DFT results

DFT (LDA) run on vanadium nickel lead silicide V4Ni4PbSi3 [P-43m, cubic] (remark: doubtful: it includes the strain energy of another functional's geometry) finished: ΔEf = -0.17 eV/atom
PET-OMAD-S (machine-learned potential) run on SnGeSi4N8 [Pm, monoclinic] finished: volume = 11.6 Å^3/atom
SevenNet-l3i5 (machine-learned potential) run on LaBiSc2O6 [P4/mmm] finished: ΔEf = -2.69 eV/atom
DFT-PBE run on barium tin titanium oxide Ba2SnTiO6 [Pmm2, orthorhombic], on the lattice of Pb2SnTiO6 finished: low-frequency dielectric constant = 27.2
DFT-PBEsol run on CoSbO4 [I-4m2, tetragonal], +0.8% biaxial strain in the (100) plane finished: mean density of states in a window of roughly ±0.2 eV centred on EF = 0.384 states/eV per atom, spin polarization around the Fermi energy = -54.48 %, strain energy Es = 1.507 meV/atom, average in-plane stress (tensile positive) = 2.404 GPa
DFT-PBE run on SnPb3TeSe3 [Cm, monoclinic] (remark: without LO-TO splitting) finished: highest-frequency Γ mode without LO–TO splitting = 110 cm-1
revPBE run on lanthanum silver gold oxide La3AgAu2O6 [C2/m, monoclinic] finished: volume = 20.4 Å^3/atom
DFT-PBEsol run on magnesium aluminum hafnium oxide MgAl2HfO6 [P4/mmm, tetragonal] finished: ΔEf = -2.78 eV/atom
DFT-r2SCAN run on tantalum phosphide TaP [I41md, tetragonal], -1.6% uniaxial strain along [100] finished: volume = 15.7 Å^3/atom
PBE+U run on silver vanadium oxide Ag2V9O19 [C2/m, monoclinic] finished: unit-cell parameter a = 12.32 angstrom, b-axis lattice constant = 3.836 angstrom, c = 15.68 angstrom, conventional unit-cell parameter β = 103.9 deg
DFT (LDA) run on zirconium titanium oxide ZrTi3O8 [C2/m, monoclinic] finished: volume = 10.7 Å^3/atom
PBE+D3(BJ) run on Fe3SeTe2 [P4mm], -3% uniaxial strain along [100] finished: theoretical energy band gap = 0.00 eV
GFN1-xTB (tight binding) run on Mo2S3Se [P-3m1, trigonal], +3% shear strain between [1-100] and [11-20] finished: directionally averaged hole effective mass (harmonic mean) = 1.088 m_0, strain energy Es = 2.678 meV/atom, stress in shear = 1.543 GPa
MACE-MPA-0 (machine-learned potential) run on lead hafnium niobium oxide Pb2HfNbO6 [Fm-3m, cubic] (remark: without LO-TO splitting) finished: highest-frequency Γ mode without LO–TO splitting = 692 cm-1
PET-OMat-S (machine-learned potential) run on intermetallic CaZn9Co2 [P6/mmm, hexagonal] (remark: doubtful: it relaxed to a cell whose proportions differ from the given one's by over 8%) finished: ΔEf = -0.06 eV/atom
DFT-PBE run on MgCd2STe2 [Imm2, orthorhombic], +2% biaxial strain in the (100) plane (remark: doubtful) finished: low-frequency dielectric constant = 11.2
DFT (LDA) run on In3GaSe3S [P3m1, trigonal], -3% biaxial strain in the (0001) plane finished: theoretical energy band gap = 0.92 eV
DFT-r2SCAN run on cubic perovskite CsCdF3 finished: minimum optical phonon frequency ω_min at the Γ point (imaginary modes negative) = 82.06 cm-1
PBE0@PBE run on AuHO2, sheet, +1.5% uniaxial strain along a shortest lattice vector finished: theoretical energy band gap = 3.63 eV
PBE+D3(BJ) run on MgSn3Cd2O6 [P4mm], at 1.5 GPa finished: directionally averaged hole effective mass (harmonic mean) = 0.802 m_0
optB88-vdW run on lithium gold oxide LiAuO [Fddd, orthorhombic], -2.25% uniaxial strain along [100], other dimensions held (remark: doubtful: it relaxed to a cell whose proportions differ from the given one's by over 8%) finished: strain energy Es = 3.719 meV/atom, tension-positive uniaxial stress = -4.122 GPa
DFT-PBEsol run on Ge5Si [P3m1], +2.25% biaxial strain in the (11-20) plane, other dimensions held finished: strain energy Es = 11.84 meV/atom, average in-plane stress (tensile positive) = 3.541 GPa
DFT-PBE run on niobium cobalt phosphide NbCoP [Pnma, orthorhombic] finished: volume = 12.9 Å^3/atom
DFT-PBEsol run on CuAsS2 [P-4m2, tetragonal], on the lattice of CuAsSe2 finished: mean density of states in a window of roughly ±0.2 eV centred on EF = 0.415 states/eV per atom, mean Fermi velocity ⟨vF⟩ = 3.072 10⁵ m/s
DFT-r2SCAN run on iridium silicide Ir2Si [P63/mmc, hexagonal], at 10 GPa finished: minimum optical phonon frequency ω_min at the Γ point (imaginary modes negative) = -150.1 cm-1
PBE+D3(BJ) run on Sn2SSe3 [P3m1, trigonal] finished: bulk modulus = 34 GPa
DFT-PBEsol run on CsCl-type ScAl finished: volume = 18.7 Å^3/atom
DFT-PBEsol run on lithium vanadium fluoride LiVF3 [R-3, rhombohedral], -4.5% biaxial strain in the (0001) plane finished: theoretical lowest direct bandgap = 1.888 eV
DFT-PBEsol run on lithium iridium rhenium oxide Li2IrReO6 [R3, rhombohedral], -2% biaxial strain in the (0001) plane (remark: doubtful: the gap is so narrow that the bands may be crossed or inverted) finished: theoretical lowest direct bandgap = 0.468 eV
MACE-MPA-0 (machine-learned potential) run on barium strontium ruthenium oxide BaSrRu2O6 [P4/mmm, tetragonal] finished: polycrystalline shear modulus in the Voigt-Reuss-Hill approximation = 58.91 GPa, Young's modulus (Voigt–Reuss–Hill average) = 157.9 GPa, C11 = 225.9 GPa, C12 = 135.0 GPa, C13 = 131.9 GPa, C33 = 232.3 GPa
PW91 run on cubic perovskite SrHfO3 (remark: doubtful: it includes the strain energy of another functional's geometry) finished: ΔEf = -3.47 eV/atom [measured: SrHfO3 (Pnma): formation enthalpy -426.26 kcal/mol (298 K)]
optB88-vdW run on barium mercury copper oxide Ba2HgCuO4 [P4/mmm, tetragonal], +2.4% biaxial strain in the (100) plane, other dimensions held finished: mean density of states in a window of roughly ±0.2 eV centred on EF = 0.091 states/eV per atom